Computed values

wurtzite GaN with Zn on 16.7% of the cation sites and Si on 16.7% of the cation sites, (0001) film at 0% biaxial strain, one quasi-random Ga32Zn8Si8N48 cell by DFT (r2SCAN) (remark: not checked against measurements) → kt² 1.2 %
wz-GaN with a cation-site Y concentration of 25%, unstressed, disorder represented by a single Ga$_{36}$Y$_{12}$N$_{48}$ quasirandom cell by DFT (LDA) (remark: not checked against measurements) → kt² 9.2 %
wz-AlN with a cation-site B concentration of 4.17%, (0001) film, in-plane biaxial strain -3%, a single quasi-random Al$_{46}$B$_{2}$N$_{48}$ configuration by DFT (PBEsol) (remark: the same calculation in r2SCAN+rVV10 missed its lab check) → kt² 2.7 %
wz-AlN with a cation-site Gd concentration of 25%, unstressed, disorder represented by a single Al$_{36}$Gd$_{12}$N$_{48}$ quasirandom cell by DFT (PBEsol) (remark: the same calculation in r2SCAN+rVV10 missed its lab check) → kt² 10.2 %
wz-AlN with a cation-site Ga concentration of 8.33%, unstressed, disorder represented by a single Al$_{44}$Ga$_{4}$N$_{48}$ quasirandom cell by DFT (LDA) (remark: the same calculation in r2SCAN+rVV10 missed its lab check) → kt² 6.9 %
wurtzite-structure AlN with 18.8% cation-site occupancy by germanium and 6.25% charge-compensating metal-site vacancies, unstressed, disorder represented by a single Al$_{36}$Ge$_{9}$N$_{48}$ quasirandom cell by hybrid DFT (HSE06) (remark: the same calculation in r2SCAN+rVV10 missed its lab check) → kt² 6.8 %
strontium- and germanium-codoped wurtzite AlN, with 12.5% and 12.5% of cation sites occupied, respectively, unstressed, disorder represented by a single Al$_{36}$Sr$_{6}$Ge$_{6}$N$_{48}$ quasirandom cell by hybrid DFT (HSE06) (remark: the same calculation in r2SCAN+rVV10 missed its lab check) → kt² 4.4 %
wurtzite Al$_{0.75}$Sc$_{0.25}$N in which Ca replaces 4.17% of the cations and O replaces 4.17% of the anions, unstressed, disorder represented by a single Al$_{34}$Sc$_{12}$Ca$_{2}$N$_{46}$O$_{2}$ quasirandom cell by DFT (LDA) (remark: the same calculation in r2SCAN+rVV10 missed its lab check) → kt² 20.1 %